{"compound": "Mg6PtAg", "space_group": "I4/mmm", "method": "MN12-L", "density of states within about 0.2 eV of the Fermi level [states/eV per atom]": 0.292}
{"compound": "cubic Laves phase Pt₂Na", "method": "optB88-vdW", "remark": "doubtful", "density of states within about 0.2 eV of the Fermi level [states/eV per atom]": 0.423}
{"compound": "CuNiIrBa", "space_group": "R3m", "system": "+1.6% biaxial strain in the (0001) plane", "method": "BLYP", "density of states within about 0.2 eV of the Fermi level [states/eV per atom]": 0.835, "mean Fermi velocity [10⁵ m/s]": 2.089, "energy relative to the unstrained cell [meV/atom]": 7.871, "mean in-plane stress, positive in tension [GPa]": 3.451}
{"compound": "InMnV", "space_group": "I4mm", "method": "DFT (PBEsol)", "density of states within about 0.2 eV of the Fermi level [states/eV per atom]": 1.064, "mean Fermi velocity [10⁵ m/s]": 2.041, "shear modulus (Hill average) [GPa]": 79.09, "Young's modulus (Hill average) [GPa]": 205.1, "elastic constant C11 [GPa]": 278.3, "elastic constant C12 [GPa]": 125.9}
{"compound": "Hg₃K₆O", "space_group": "C2/m", "system": "at 3 GPa", "method": "LDA (VWN)", "density of states within about 0.2 eV of the Fermi level [states/eV per atom]": 0.501}
{"compound": "TaHfB₄", "space_group": "P6/mmm", "method": "r2SCAN meta-GGA", "density of states within about 0.2 eV of the Fermi level [states/eV per atom]": 0.204, "Drude plasma energy (mean over directions) [eV]": 7.456, "Drude plasma energy (in the basal plane) [eV]": 7.621, "Drude plasma energy (along c) [eV]": 7.114, "resistivity times mean free path, ρλ (mean over directions) [10⁻¹⁶ Ω m²]": 8.948, "resistivity times mean free path, ρλ (in the basal plane) [10⁻¹⁶ Ω m²]": 8.590}
{"compound": "Ga₂InNAs₂", "space_group": "Imm2", "method": "r2SCAN meta-GGA", "density of states within about 0.2 eV of the Fermi level [states/eV per atom]": 0.045}
{"compound": "Mo₃Ta₄", "space_group": "P6/mmm", "method": "DFT-LDA", "density of states within about 0.2 eV of the Fermi level [states/eV per atom]": 0.937}